Calculations on CuPt-ordered InP0.5As0.5 in R3m with hybrid DFT (HSE06) yield a calculated minimum vertical band gap of 0.885 eV.